Q: What does HSE06 give for a Fe substitutional on Ni (12-fold site) in Ni4GeSi [P4mm] (substituted fraction x = 1/16)?
A: The density of states within about 0.4 eV of the Fermi level is 0.228 states/eV per atom.

Q: What does DD-r2SCANH give for a neutral Te-site vacancy in Tl2ZnSiTe4 [I-42m] (32-atom host supercell)?
A: The calculated widest gap near the Fermi level is 1.170 eV and the calculated gap between filled and empty levels is 1.170 eV.

Task: estimate the r2SCAN result for a (010) slab of Au3GaSn [P2_1/m] (4.2 Å thick film).
Answer: surface energy 0.62 J/m2

Task: estimate the PBEsol result for a (100) slab of RbBaBr3 [Pmmn] (7.3 Å thick film).
Answer: calculated smallest direct gap 3.834 eV

Q: What does PET-OMat-S (machine-learned potential) give for Zn5SSe2Te2 [Cm]?
A: The shear modulus (Hill average) is 25.41 GPa, the Young's modulus (Hill average) is 65.39 GPa, the Poisson's ratio (Hill average) is 0.287, the longitudinal speed of sound in a polycrystal is 4.080 km/s, the transverse speed of sound in a polycrystal is 2.232 km/s and the elastic Debye temperature is 252.9 K.

Q: What does HISS give for the (100) surface of EuPdGe3 [I4mm] (8.9 Å film) (remark: doubtful: it includes the strain energy of another functional's geometry)?
A: The surface energy is 0.79 J/m2.

Q: What does WC give for a (101) slab of V2MoO6 [P4_2/mnm] (8.1 Å thick film)?
A: The ionization energy is 5.42 eV.

Task: estimate the PBEsol result for Cu2InSeS2 [Cc].
Answer: bulk modulus 78 GPa